Simulation summary

[r2SCAN with spin–orbit coupling] AlCCo2La2 (Immm, no. 71): μ_orb of La (spins ∥ b) = -0.005 μB, La orbital moment for magnetization along the c axis = -0.002 μB, Co orbital moment for magnetization along the c axis = 0.039 μB
[r2SCAN+U] Ca2CoIrO6 (P-1, no. 2): iridium electric field gradient (Vzz) = 2.73 ×10²¹ V/m², iridium electric field gradient (EFG) asymmetry parameter = 0.47, size of the Ir NMR quadrupolar coupling CQ = 53.8 MHz, max. NQR freq. (Ir) = 27.9 MHz
[r²SCAN] Sr2AuZn2 (C2/m): gold electric field gradient (Vzz) = 23.7 ×10²¹ V/m², gold electric field gradient (EFG) asymmetry parameter = 0.16, size of the Au NMR quadrupolar coupling CQ = 314 MHz, max. NQR freq. (Au) = 158 MHz
[r2SCAN+rVV10] single-layer ZrS2 on an Au(110) electrode: vacuum level shift on adding the 2D layer = 0.232 eV
[r2SCAN with spin–orbit coupling] Hf3Te8V (R-3m, no. 166): orbital moment of V with magnetisation in the [1 −1 0.20] direction = -0.025 μB, μ_orb of V (spins ∥ [110]) = -0.011 μB
[r2SCAN+rVV10 with HSE06 band edges] PtSSe on PtTeS (remark: this method failed a lab check: barrier for holes): valence-band offset (PtTeS minus PtSSe) = -0.234 eV
[r²SCAN] Cu3IrZn (P21/m, no. 11): iridium electric field gradient (Vzz) = 1.18 ×10²¹ V/m², iridium electric field gradient (EFG) asymmetry parameter = 0.22, size of the Ir NMR quadrupolar coupling CQ = 23.2 MHz, max. NQR freq. (Ir) = 11.7 MHz
[vdW-DF-cx] Na (Im-3m, no. 229): shear modulus (isotropic average) = 2.64 GPa, Young's modulus (isotropic average) = 7.04 GPa, isotropic Poisson ratio ν = 0.332, stiffness matrix element C11 = 7.9 GPa, stiffness matrix element C12 = 6.5 GPa, stiffness matrix element C13 = 6.5 GPa; vs measured: shear modulus 2.53 GPa, Young's modulus 6.8 GPa (bcc, 298 K), Poisson's ratio 0.32 (polycrystal), C11 7.3 GPa (300 K), C12 6.1 GPa (single crystal, 300 K)